DFT results

DFT-HSE06 predicts that the (100) Pd5Au2Sb surface (I4/mmm) (thickness t = 6.1 Å) has a work function Φ of 4.92 eV. DFT-PBEsol predicts that the (110) Fe5Co4Ni surface (P4/m) (thickness t = 8.8 Å) has a D(E) averaged from about 0.2 eV below to about 0.2 eV above EF of 0.881 states/eV per atom, a spin polarization near EF of -68.11 % and a maximum atom-resolved spin moment of 2.986 μ_B.